At the r²SCAN-L level, CsCl-type CaPd(110) surface (Pm-3m, cubic) (7.4 Å film) shows a work function φ of 3.18 eV.
At the PBEsol+SOC level, Zr6Fe7(10-11) surface (R-3m, rhombohedral) (4.2 Å film) shows a work function φ of 3.54 eV.